Simulation summary

When HfZr2SiC4 (P3m1) is calculated with vdW-DF2 (remark: doubtful: it includes the strain energy of another functional's geometry), the formation enthalpy is -0.29 eV per atom.